First-principles data

According to r2SCAN+rVV10, Ni/Cu(111) surface alloy with 0.25 ML Ni in the top layer (remark: the added element's arrangement is assumed) has a d-band center position of Cu in the first atomic layer, with E_F as zero of -2.49 eV and a d-band center position of Ni in the first atomic layer, with E_F as zero of -1.05 eV.